{"compound": "MgZrSe2", "space_group": "P6_3/mmc, #194", "method": "r2SCAN", "electron density of states mass [m_e]": 2.6, "effective density of conduction states at 300 K [per cm³]": 1.1e+20, "distance to the next conduction band [eV]": 0.62, "hole mass [m_e]": 0.49, "hole density of states mass [m_e]": 1.9, "effective density of valence states at 300 K [per cm³]": 6.7e+19}
{"compound": "NH4Li2Be2F7", "space_group": "Pnma, #62", "method": "r2SCAN", "electron density of states mass [m_e]": 0.65, "effective density of conduction states at 300 K [per cm³]": 1.3e+19, "distance to the next conduction band [eV]": 0.77, "hole mass [m_e]": 32, "hole density of states mass [m_e]": 30, "effective density of valence states at 300 K [per cm³]": 4.2e+21}
{"compound": "KBe3NiF9", "space_group": "P-6c2, #188", "method": "r2SCAN+U", "electron density of states mass [m_e]": 48, "effective density of conduction states at 300 K [per cm³]": 8.5e+21, "distance to the next conduction band of its spin [eV]": 0.00, "distance to the next valence band of its spin [eV]": 0.00}
{"compound": "AuCr2HS4", "space_group": "P-6m2", "method": "r2SCAN", "electron density of states mass [m_e]": 2.9, "effective density of conduction states at 300 K [per cm³]": 1.2e+20, "distance to the next conduction band of its spin [eV]": 0.39, "hole mass [m_e]": 1.4, "hole density of states mass [m_e]": 1.8, "effective density of valence states at 300 K [per cm³]": 6.3e+19}
{"compound": "Y2CrS4", "space_group": "Pca2_1, #29", "method": "r2SCAN", "electron density of states mass [m_e]": 0.76, "effective density of conduction states at 300 K [per cm³]": 1.7e+19, "distance to the next conduction band of its spin [eV]": 0.15, "hole mass [m_e]": 2.7, "hole density of states mass [m_e]": 2.8, "effective density of valence states at 300 K [per cm³]": 1.2e+20}
{"compound": "Cs2CuCl4", "space_group": "Pnma, #62", "method": "r2SCAN+rVV10", "electron density of states mass [m_e]": 4.2, "effective density of conduction states at 300 K [per cm³]": 2.2e+20, "distance to the next conduction band of its spin [eV]": 0.00, "distance to the conduction bottom of the other spin [eV]": 0.06, "hole mass [m_e]": 2.1, "hole density of states mass [m_e]": 3.7}
{"compound": "CsLiMoO4", "space_group": "P6_3, #173", "method": "r2SCAN", "electron density of states mass [m_e]": 14, "effective density of conduction states at 300 K [per cm³]": 1.3e+21, "distance to the next conduction band [eV]": 0.00, "hole mass [m_e]": 9.6, "hole density of states mass [m_e]": 21, "effective density of valence states at 300 K [per cm³]": 2.4e+21}
{"compound": "Fr2NiVS4", "space_group": "Fddd, #70", "method": "r2SCAN+rVV10", "electron density of states mass [m_e]": 11, "effective density of conduction states at 300 K [per cm³]": 8.6e+20, "distance to the next conduction band of its spin [eV]": 0.00, "hole mass [m_e]": 4.0, "hole density of states mass [m_e]": 5.9, "effective density of valence states at 300 K [per cm³]": 3.6e+20}
{"compound": "Cu2VO5", "space_group": "Pnnm, #58", "method": "r2SCAN", "electron density of states mass [m_e]": 4.3, "effective density of conduction states at 300 K [per cm³]": 2.3e+20, "distance to the next conduction band of its spin [eV]": 0.00, "hole mass [m_e]": 6.4, "hole density of states mass [m_e]": 7.4, "effective density of valence states at 300 K [per cm³]": 5e+20}
{"compound": "Ra2ScPaO6", "space_group": "Fm-3m, #225", "method": "r2SCAN", "electron density of states mass [m_e]": 33, "effective density of conduction states at 300 K [per cm³]": 4.8e+21, "distance to the next conduction band [eV]": 0.43, "hole mass [m_e]": 1.5, "hole density of states mass [m_e]": 11, "effective density of valence states at 300 K [per cm³]": 9.5e+20}
{"compound": "K2PdBr6", "space_group": "Fm-3m", "method": "r2SCAN+rVV10", "electron density of states mass [m_e]": 0.83, "effective density of conduction states at 300 K [per cm³]": 1.9e+19, "distance to the next conduction band [eV]": 1.14, "hole mass [m_e]": 1.3, "hole density of states mass [m_e]": 5.4, "effective density of valence states at 300 K [per cm³]": 3.1e+20}
{"compound": "C14H18BrNO3S", "space_group": "P-1, #2", "method": "r2SCAN+rVV10", "electron density of states mass [m_e]": 8.9, "effective density of conduction states at 300 K [per cm³]": 6.6e+20, "distance to the next conduction band [eV]": 0.00, "hole density of states mass [m_e]": 18, "effective density of valence states at 300 K [per cm³]": 1.9e+21, "distance to the next valence band [eV]": 0.00}
{"compound": "Ca2MnSnCl8", "space_group": "P2/m, #10", "method": "r2SCAN+U+rVV10", "electron density of states mass [m_e]": 2.6, "effective density of conduction states at 300 K [per cm³]": 1.1e+20, "distance to the next conduction band of its spin [eV]": 0.25, "hole mass [m_e]": 1.2, "hole density of states mass [m_e]": 1.7, "effective density of valence states at 300 K [per cm³]": 5.6e+19}
{"compound": "NaSrInAs2", "space_group": "C2/m, #12", "method": "r2SCAN+rVV10", "electron density of states mass [m_e]": 0.11, "effective density of conduction states at 300 K [per cm³]": 9.7e+17, "distance to the next conduction band [eV]": 0.70, "hole mass [m_e]": 0.43, "hole density of states mass [m_e]": 1.2, "effective density of valence states at 300 K [per cm³]": 3.2e+19}
{"compound": "ScGa2AlO6", "space_group": "C2/c", "method": "r2SCAN", "electron density of states mass [m_e]": 0.40, "effective density of conduction states at 300 K [per cm³]": 6.3e+18, "distance to the next conduction band [eV]": 0.97, "hole mass [m_e]": 2.3, "hole density of states mass [m_e]": 3.1, "effective density of valence states at 300 K [per cm³]": 1.4e+20}
{"compound": "KTi2Cl7", "space_group": "P21/m", "method": "r2SCAN+U+rVV10", "electron density of states mass [m_e]": 11, "effective density of conduction states at 300 K [per cm³]": 9.5e+20, "distance to the next conduction band of its spin [eV]": 0.15, "hole density of states mass [m_e]": 27, "effective density of valence states at 300 K [per cm³]": 3.6e+21, "distance to the next valence band of its spin [eV]": 0.00}
{"compound": "PuBe4H12", "space_group": "Im-3, #204", "method": "r2SCAN", "electron density of states mass [m_e]": 4.5, "effective density of conduction states at 300 K [per cm³]": 2.4e+20, "distance to the next conduction band of its spin [eV]": 0.12, "hole mass [m_e]": 12, "hole density of states mass [m_e]": 11, "effective density of valence states at 300 K [per cm³]": 9.4e+20}
{"compound": "Tl2Mg3Cl8", "space_group": "C2/m, #12", "method": "r2SCAN+rVV10", "electron density of states mass [m_e]": 4.4, "effective density of conduction states at 300 K [per cm³]": 2.3e+20, "distance to the next conduction band [eV]": 0.04, "hole mass [m_e]": 1.2, "hole density of states mass [m_e]": 2.1, "effective density of valence states at 300 K [per cm³]": 7.7e+19}
{"compound": "C22H20CuN4O6", "space_group": "P-1, #2", "method": "r2SCAN+rVV10", "electron density of states mass [m_e]": 12, "effective density of conduction states at 300 K [per cm³]": 1e+21, "distance to the next conduction band of its spin [eV]": 0.01, "distance to the conduction bottom of the other spin [eV]": 0.02, "hole mass [m_e]": 48, "hole density of states mass [m_e]": 9.4}
{"compound": "Sr3CaMn2Ti2O12", "space_group": "Cmm2, #35", "method": "r2SCAN+U", "electron density of states mass [m_e]": 1.6, "effective density of conduction states at 300 K [per cm³]": 4.9e+19, "distance to the next conduction band of its spin [eV]": 0.00, "distance to the conduction bottom of the other spin [eV]": 0.02, "hole mass [m_e]": 1.8, "hole density of states mass [m_e]": 3.5}
{"compound": "CuSc2(P2O7)2", "space_group": "P2_1/c, #14", "method": "r2SCAN", "electron density of states mass [m_e]": 12, "effective density of conduction states at 300 K [per cm³]": 9.8e+20, "distance to the next conduction band of its spin [eV]": 0.00, "distance to the conduction bottom of the other spin [eV]": 3.19, "hole mass [m_e]": 7.9, "hole density of states mass [m_e]": 3.7}
{"compound": "TlSb4F13", "space_group": "I-4", "method": "r2SCAN", "electron density of states mass [m_e]": 1.5, "effective density of conduction states at 300 K [per cm³]": 4.5e+19, "distance to the next conduction band [eV]": 0.38, "hole mass [m_e]": 6.2, "hole density of states mass [m_e]": 6.4, "effective density of valence states at 300 K [per cm³]": 4.1e+20}
{"compound": "TlCdF3", "space_group": "R3c", "method": "r2SCAN", "electron density of states mass [m_e]": 1.4, "effective density of conduction states at 300 K [per cm³]": 4e+19, "distance to the next conduction band [eV]": 1.13, "hole mass [m_e]": 2.9, "hole density of states mass [m_e]": 8.4, "effective density of valence states at 300 K [per cm³]": 6.1e+20}
{"compound": "PbY2I2", "space_group": "R-3m, #166", "method": "r2SCAN+rVV10", "electron density of states mass [m_e]": 2.7, "effective density of conduction states at 300 K [per cm³]": 1.1e+20, "distance to the next conduction band [eV]": 1.58, "hole mass [m_e]": 0.75, "hole density of states mass [m_e]": 1.7, "effective density of valence states at 300 K [per cm³]": 5.4e+19}
{"compound": "BiPtSbO6", "space_group": "P-31c, #163", "method": "r2SCAN", "electron density of states mass [m_e]": 3.0, "effective density of conduction states at 300 K [per cm³]": 1.3e+20, "distance to the next conduction band [eV]": 0.43, "hole mass [m_e]": 1.7, "hole density of states mass [m_e]": 3.0, "effective density of valence states at 300 K [per cm³]": 1.3e+20}
{"compound": "ThCoBi", "space_group": "F-43m, #216", "method": "r2SCAN", "electron density of states mass [m_e]": 2.0, "effective density of conduction states at 300 K [per cm³]": 6.9e+19, "distance to the next conduction band [eV]": 0.33, "hole mass [m_e]": 1.3, "hole density of states mass [m_e]": 5.4, "effective density of valence states at 300 K [per cm³]": 3.1e+20}
{"compound": "C18H14O4", "space_group": "P-1, #2", "method": "r2SCAN+rVV10", "electron density of states mass [m_e]": 7.3, "effective density of conduction states at 300 K [per cm³]": 5e+20, "distance to the next conduction band [eV]": 0.00, "hole mass [m_e]": 43, "hole density of states mass [m_e]": 20, "effective density of valence states at 300 K [per cm³]": 2.3e+21}
{"compound": "NpSn2F8", "space_group": "C2/m, #12", "method": "r2SCAN+rVV10", "electron density of states mass [m_e]": 16, "effective density of conduction states at 300 K [per cm³]": 1.5e+21, "distance to the next conduction band of its spin [eV]": 0.06, "distance to the conduction bottom of the other spin [eV]": 0.91, "hole mass [m_e]": 4.5, "hole density of states mass [m_e]": 4.2}
{"compound": "Sr2Ga2F10·H2O", "space_group": "Cmce", "method": "r2SCAN", "electron density of states mass [m_e]": 0.59, "effective density of conduction states at 300 K [per cm³]": 1.1e+19, "distance to the next conduction band [eV]": 0.89, "hole mass [m_e]": 12, "hole density of states mass [m_e]": 7.0, "effective density of valence states at 300 K [per cm³]": 4.7e+20}
{"compound": "Ta2TeO8", "space_group": "C2/m, #12", "method": "r2SCAN", "electron density of states mass [m_e]": 0.97, "effective density of conduction states at 300 K [per cm³]": 2.4e+19, "distance to the next conduction band [eV]": 2.08, "hole mass [m_e]": 4.4, "hole density of states mass [m_e]": 7.5, "effective density of valence states at 300 K [per cm³]": 5.1e+20}
{"compound": "K2TlNpCl6", "space_group": "P2_1/c, #14", "method": "r2SCAN+rVV10", "electron density of states mass [m_e]": 14, "effective density of conduction states at 300 K [per cm³]": 1.3e+21, "distance to the next conduction band of its spin [eV]": 0.00, "distance to the conduction bottom of the other spin [eV]": 0.72, "hole mass [m_e]": 25, "hole density of states mass [m_e]": 9.5}
{"compound": "Ca2TiReO6", "space_group": "P21/m", "method": "r2SCAN+U", "electron density of states mass [m_e]": 4.4, "effective density of conduction states at 300 K [per cm³]": 2.3e+20, "distance to the next conduction band of its spin [eV]": 0.00, "hole mass [m_e]": 3.0, "hole density of states mass [m_e]": 8.6, "effective density of valence states at 300 K [per cm³]": 6.4e+20}